Calculated properties

crystal, case, theory, remark, mean effective coordination number of Ta, mean bond length of Ta [Å], mean Bader charge of Ta [e], mean number of cations bound to N, mean bond length of N [Å], mean Bader charge of N [e]
free-standing (001) slab of monoclinic (P21/c) HfO₂ with 6 cation layers, "(2×1) slab cell, clean, 1 Ta-for-Hf and 1 N-for-O substitutions per 53 Å² surface unit cell, dopants in the subsurface cation layer (second from the surface)", r²SCAN+rVV10, not checked against measurements, 5.7, 2.024, 2.87, 4, 2.160, -1.64